First-principles data

SnSTe, nanosheet; DFT (PBEsol) (remark: doubtful); workfunction: 5.48 eV